Calculated properties

alpha-quartz SiO₂ [P3₂21], Zr–As defect pair (ZrSi–AsSi), total magnetic moment 0 μB for q = +1 and 1 μB for q = 0 | HISS (remark: one charge is never the lowest (negative U); such values missed their lab check) | vertical luminescence energy for conduction-band electron capture, initial defect charge +1: 0.84 eV | vertical optical ionization energy, electron to the conduction band, initial charge state 0: 7.15 eV | Eem for hole capture at q = 0 (vertical, if radiative): 1.82 eV | vertical photoionization energy for hole emission from charge state +1: 8.14 eV
C [Fd3̄m], Al–vacancy pair (VC–AlC), total magnetic moment 0 μB for q = +1 and 1 μB for q = 0 | r2SCAN (remark: such energies were too low in their lab check) | vertical luminescence energy for conduction-band electron capture, initial defect charge +1: 3.99 eV | vertical optical ionization energy, electron to the conduction band, initial charge state 0: 4.08 eV | Eem for hole capture at q = 0 (vertical, if radiative): 0.28 eV | vertical photoionization energy for hole emission from charge state +1: 0.36 eV
ordered Hf₀.₅Zr₀.₅O₂ [Pc], Hf vacancy (VHf), total magnetic moment 1 μB for q = -1 and 0 μB for q = -2 | DD-r2SCAN (remark: the host also self-traps holes; such values missed their lab check) | Eem for hole capture at q = -2 (vertical, if radiative): 0.70 eV | vertical photoionization energy for hole emission from charge state -1: 3.87 eV
monoclinic HfO₂ [P2₁/c], W–Si defect pair (WHf–SiHf), total magnetic moment 1 μB for q = +3 and 0 μB for q = +2 | HISS (remark: the same atoms are lower as another defect; such values missed their lab check) | vertical luminescence energy for conduction-band electron capture, initial defect charge +3: 4.39 eV
AlN, Li on the Al site (LiAl), net spin moment: 3 μB for charge +1, 2 μB for charge 0, metastable defect configuration for charge 0 | HISS (remark: the spin is unsure; such values missed their lab check) | vertical luminescence energy for conduction-band electron capture, initial defect charge +1: 4.67 eV | vertical optical ionization energy, electron to the conduction band, initial charge state 0: 6.59 eV | vertical photoionization energy for hole emission from charge state +1: 1.94 eV
monoclinic ZrO₂, Tc on the Zr site (TcZr), total magnetic moment 3 μB for q = 0 and 2 μB for q = -1 | HISS (remark: the host also self-traps holes; such values missed their lab check) | Eem for hole capture at q = -1 (vertical, if radiative): 3.41 eV | vertical photoionization energy for hole emission from charge state 0: 5.27 eV
GaN, vacancy–Mg defect pair (VGa–MgGa), net spin moment: 2 μB for charge 0, 3 μB for charge -1, metastable defect configuration for charge 0 | r2SCAN (remark: may be a broken-symmetry spin state; the spin is unsure; such energies were too low in their lab check) | vertical luminescence energy for conduction-band electron capture, initial defect charge 0: 1.63 eV | vertical optical ionization energy, electron to the conduction band, initial charge state -1: 2.25 eV | Eem for hole capture at q = -1 (vertical, if radiative): 0.12 eV | vertical photoionization energy for hole emission from charge state 0: 0.73 eV